* ordered Hf0.5Zr0.5PI, atomically thin sheet: GGA-PBE calculated min. direct gap 1.996 eV
* BiNbO6Sr2 (space group Pmm2): HSE06@PBE calculated min. direct gap 3.202 eV
* ordered BiSbSe1.5Te1.5 (space group Cm), pressure: 4.5 GPa: r2SCAN meta-GGA calculated min. direct gap 0.202 eV
* BaO2STi (space group P4/mmm), pressure: 5 GPa: r2SCAN+rVV10 calculated min. direct gap 1.119 eV
* Ba4HfZrTi2O12 (space group Amm2), -2% biaxial strain in the (100) plane: GGA-PBE calculated min. direct gap 2.439 eV
* Al2LaO6Sc (space group I-42m): GGA-PBE calculated min. direct gap 3.138 eV
* Ca2F2O (space group Cmmm), pressure: 4.5 GPa: GGA-PBEsol calculated min. direct gap 3.439 eV
* In2GaN3 (space group P3m1): BLYP calculated min. direct gap 0.200 eV